Simulation summary

Q: What does PBE0-D3(BJ)/SMD//B3LYP-D4 give for the aqueous oxidation of the Si-Si bond of Si(OH)3-SiH3 (a cluster model of silicon) by peracetic acid with HF (3 further explicit waters, etchant at 1 mol/L, its parts already together, multistep oxidation) (remark: this method missed its lab check)?
A: The activation free energy at 25 °C (largest rise from the reactants or any earlier minimum) is 68.3 kJ/mol and the common logarithm of the transition-state theory (TST) rate per bond per second with 1 molar pre-associated etchant at 25 °C is 0.8.